Simulation summary

BeMg4S5 [I-4m2] / DFT-PBEsol / C13 54.78 GPa / C33 92.27 GPa / C44 27.78 GPa / Poisson's ratio (Voigt–Reuss–Hill average) 0.346 / longitudinal sound speed in the polycrystalline material 6.582 km/s / v_t (polycrystal) 3.194 km/s
Sc3Cu2Sn3 [P-62m] / DFT-r2SCAN / density 6.355 g/cm3 / nearest-neighbor distance averaged over all atoms 2.762 angstrom / unit-cell parameter a 7.388 angstrom / lattice parameter c 3.417 angstrom / Cu-site bond length averaged over the 11 nearest neighbours 2.927 angstrom
ZnLaRu2Ge2 [P4mm] / DFT-r2SCAN / ρ × λ parallel to the c axis 31.73 10⁻¹⁶ Ω m²
ZnSn2 [Fm-3m] / optB88-vdW / atomic volume 25.9 Å³/atom
Zr2VIn [P4/mmm], in the Zr2TaIn lattice / DFT (LDA) (remark: doubtful) / net magnetic moment μ 0.00 μB per atom
orthorhombic potassium metaniobate, -1.2% (001) biaxial strain / DFT-PBEsol / lowest zone-center optical phonon frequency (negative if imaginary) 140.6 cm-1 / one-third of the trace of the high-frequency dielectric tensor 5.495 / long-wavelength index of refraction (isotropic average) 2.344; vs experiment: unstrained KNbO3 (Amm2): electronic permittivity = 4.5 (single crystal, at 1060 nm, square of refractive index at 1.06 um), refractive index = 2.3
InGaSe2 [P3m1] / HSE06+D3 (remark: without LO-TO splitting) / highest Γ-point phonon frequency 272 cm-1
zinc-blende indium monophosphide [F-43m], -2.25% biaxial strain parallel to (110), zero out-of-plane strain / DFT-r2SCAN / ΔE vs. the undeformed cell 14.11 meV atom⁻¹ / average in-plane stress (σ_xx + σ_yy)/2 (tensile > 0) -4.045 GPa